Simulation summary

According to r2SCAN, Ni9Zn2Sb in P4/mmm has an enthalpy of formation of -0.1 eV atom⁻¹. According to r2SCAN+U+rVV10, RbCdVBr6 in C2 has an enthalpy of formation of -1.2 eV atom⁻¹. At the r2SCAN level, TiAl3-type VPd3 shows an enthalpy of formation of -0.3 eV atom⁻¹. According to r2SCAN, ScZr2TiO in P4/mmm has an enthalpy of formation of -1.2 eV atom⁻¹. At the r2SCAN+rVV10 level, RbTlSe3 in Cmc21 shows an enthalpy of formation of -0.6 eV atom⁻¹. According to r2SCAN, ScMgPd14 in P4/mmm has an enthalpy of formation of -0.3 eV atom⁻¹. According to r2SCAN, LaPrZr2O7 in Imma has an enthalpy of formation of -3.8 eV atom⁻¹. At the r2SCAN level, La2NiRhGe4 in Amm2 shows an enthalpy of formation of -0.9 eV atom⁻¹. According to r2SCAN+rVV10, La6BiSb3Te2 in C2/m has an enthalpy of formation of -1.6 eV atom⁻¹. At the r2SCAN level, La2NiPt3In2 in P3m1 shows an enthalpy of formation of -0.9 eV atom⁻¹. According to r2SCAN+rVV10, Cs2Tl3Cl5 in C2/m has an enthalpy of formation of -1.6 eV atom⁻¹. At the r2SCAN level, AgMgF3 in Pnma shows an enthalpy of formation of -2.8 eV atom⁻¹. According to r2SCAN, Pd5Bi6 in Immm has an enthalpy of formation of -0.2 eV atom⁻¹. According to r2SCAN, NbV2Ga2 in P4/mbm has an enthalpy of formation of -0.2 eV atom⁻¹. At the r2SCAN level, Sm3GaO6 in Cmc21 shows an enthalpy of formation of -3.4 eV atom⁻¹. At the r2SCAN level, HfCrSi in P-62m shows an enthalpy of formation of -0.6 eV atom⁻¹.